Calculated properties

Formula & Symmetry & Theory & DOS at EF [per eV per atom] \\
\hline
monoclinic Hf3Co2 & #12 & DFT-r2SCAN & 0.69 \\
monoclinic K4AgPu3S8 & #12 & r²SCAN+rVV10 & 0.49 \\
orthorhombic Cr5Fe3 & #65 & DFT-r2SCAN & 0.39 \\
monoclinic Ag3Zn6Ga2 & #12 & DFT-r2SCAN & 0.27 \\
Ba2Rh3Sn5 & Ibam & DFT-r2SCAN & 0.56 \\
monoclinic Pt5Cu7 & #3 & DFT-r2SCAN & 0.39 \\
U3Si2 & P4/mbm & DFT-r2SCAN & 1.19 \\
monoclinic Ag8Au2Ga & #12 & DFT-r2SCAN & 0.27 \\
tetragonal Fe2Pt9Ga & #123 & DFT-r2SCAN & 0.69 \\
La2AgZn3Ge4 & P-4m2 & DFT-r2SCAN & 0.16 \\
orthorhombic Co2PdZn8 & #71 & DFT-r2SCAN & 0.35 \\
hexagonal CrNb4S8 & #194 & DFT-r2SCAN & 0.26 \\
orthorhombic MnB2 & #59 & DFT-r2SCAN & 0.21 \\
tetragonal NbTe4 & #130 & r²SCAN+rVV10 & 0.15 \\
CaMg7 & Fm-3m & DFT-r2SCAN & 0.55 \\
cubic ZrPtAuIn & #216 & DFT-r2SCAN & 0.44 \\
orthorhombic Sr2Pt2Ge & #43 & DFT-r2SCAN & 0.34 \\
Ni3Ga2S2 & R-3m & DFT-r2SCAN & 0.48 \\
Zr6FeZn5 & Immm & DFT-r2SCAN & 0.62 \\
monoclinic Sr2MgPt2Sn3 & #8 & DFT-r2SCAN & 0.36 \\
hexagonal La4TeS3 & #194 & r²SCAN+rVV10 & 0.35 \\
cubic MgTiCoIr & #216 & DFT-r2SCAN & 0.32 \\
TiAuZn4 & P6/mmm & DFT-r2SCAN & 0.42 \\
monoclinic Ti4V2Ga3 & #12 & DFT-r2SCAN & 0.71 \\
orthorhombic La2NiPdSi4 & #38 & DFT-r2SCAN & 0.41 \\
hexagonal Y2AuC & #194 & DFT-r2SCAN & 0.64 \\
rhombohedral Ca4Y3ScTe8 & #166 & r²SCAN+rVV10 & 0.44 \\
orthorhombic La2PdZn5 & #63 & DFT-r2SCAN & 0.58 \\
tetragonal ScPd6Bi & #123 & DFT-r2SCAN & 0.23 \\
rhombohedral SrCa2Al9 & #166 & DFT-r2SCAN & 0.43 \\
CsCl-type AuZn & - & DFT-r2SCAN & 0.23 \\
rhombohedral AuBi2As & #160 & r²SCAN+rVV10 & 0.38 \\